First-principles data

## zinc-blende InP in F-43m, Si on P's site, in its lowest form at each charge
DD-r2SCAN results
one third of the trace of the isotropic elastic dipole tensor, Tr(P)/3, in the -1 charge state with the Fermi energy at the valence-band edge (positive if the defect expands the lattice): 2.0 eV

## c-boron nitride, missing N atom, in its lowest form at each charge
r²SCAN results
remark: not checked against measurements
one third of the trace of the isotropic elastic dipole tensor, Tr(P)/3, in the +1 charge state with the Fermi energy at the valence-band edge (positive if the defect expands the lattice): -1.8 eV

## rhodium metal, interstitial N, in the lowest form on its migration path
RPBE results
remark: the same calculation in PBEsol missed its lab check
principal value of the isotropic elastic dipole tensor, P (positive = expansive): 13.1 eV

## gold, Al on a lattice site
r²SCAN results
remark: the same calculation in PBEsol missed its lab check
principal value of the isotropic elastic dipole tensor, P (positive = expansive): -2.8 eV